Computed values

1. 4H-silicon carbide [P6₃mc, no. 186], In_C, hexagonal C position in the 4H lattice, charge q = +2, 3 unpaired e⁻, free-carrier scattering omitted, directional avg.: r²SCAN + T-matrix and Boltzmann transport (remark: this method missed its lab check on dopants that give free carriers; the defect's scattering is probably a little low; leaves out scattering by the defect's spin or reorientation) phonon thermal conductivity at 300 K and a defect density of 1 × 10¹⁷ cm⁻³ 426 W/mK, phononic thermal conductivity at 300 K with 1 × 10¹⁸ defects per cubic centimeter 410 W/mK, lattice thermal conductivity at 300 K for a defect concentration of 1 × 10¹⁹ cm⁻³ 322 W/mK, lattice thermal conductivity at 300 K for a defect concentration of 1 × 10²⁰ cm⁻³ 144 W/mK